We ran rVV10 on NbPt3Se2Te6 (P3m1) and found that its formation energy is -0.11 eV/atom.

When SnGeSiO6 (P312) (-4.5% biaxial strain in the (0001) plane) is calculated with rigid-ion Morse (force field) (remark: without LO-TO splitting), the highest zone-center phonon frequency is 962 cm-1.

When Te3Ti (P21/m) is calculated with r²SCAN+D3(BJ), the volume is 27.1 Å³/atom.

We ran hybrid DFT (HSE06) on SrTa2SO5 (Cm) and found that its formation energy is -2.82 eV/atom.

When GeH6K2O6 (R-3) is calculated with DFT (LDA) (remark: doubtful: it includes the strain energy of another functional's geometry), the formation energy is -1.64 eV/atom.

When AlGa3In2P6 (P-4m2) is calculated with WC (remark: doubtful), the mean electron effective mass is 0.12 m_e.

When AuSn2 (Fm-3m) is calculated with HISS, the calculated band gap is 0.00 eV. As measured, AuSn2 (Pbca) has a band gap of 0 eV (a metal, no gap).

We ran DFT (PBEsol) on Cs2Sb2SeTe3 (P1) and found that its mean electron effective mass is 0.65 m_e.

When Y2Zr2Zn3Cd (I4mm) is calculated with PET-MAD-S 1.6 (machine-learned potential), the bulk modulus is 74 GPa.

When MnCo2Al (Fm-3m) (+1.6% biaxial strain in the (001) plane, other dimensions held) is calculated with DFT (r2SCAN), the density of states within about 0.2 eV of the Fermi level is 0.655 states/eV per atom, the mean Fermi velocity is 1.885 10⁵ m/s, the spin polarisation near the Fermi level is 13.88 %, the largest spin moment on one atom is 2.992 μB, the energy relative to the unstrained cell is 7.586 meV/atom and the mean in-plane stress, positive in tension is 6.309 GPa.

We ran PBEsol+U on CaCoOS (Cmc21) (+4.5% shear strain between [010] and [100]) and found that its net magnetic moment is 0.00 μB/atom.

When As2Ga4InSb3 (R3m) is calculated with PET-OMAD-S (machine-learned potential), the lowest optical phonon at the zone centre (negative if imaginary) is 28.47 cm⁻¹.